Computed values

crystal  symmetry  functional  volume [Å³ per atom]
GeNiPd5Si2  Amm2, orthorhombic  MACE-MPA-0 (machine-learned potential)  14.3
InPd2  R3m, rhombohedral  PET-OMAD-S (machine-learned potential)  16.7